First-principles data

Calculations on beryllium aluminum oxide (Be5Al6O14) (space group P21, no. 4) with DD-RSH-CAM yield a theoretical difference between the lowest direct and fundamental band gaps (E_dir − E_g) in DD-RSH-CAM of 0.03 eV.
Calculations on NbSI2 (space group P1, no. 1) with r2SCAN+D4 yield a density of 4.96 g/cm3 and a ΔE vs. competing phases of 129 meV/atom.
Calculations on Sr2Br3F13 (space group P-1) with PBE0 yield a theoretical lowest direct bandgap of 6.02 eV, a theoretical band-gap energy (incl. SOC) of 5.99 eV, a density of 3.09 g/cm3 and a ΔE vs. competing phases of 9 meV/atom.
With r²SCAN, we obtain for LaSeS (space group P21/c, no. 14) a bulk elastic modulus of 70 GPa.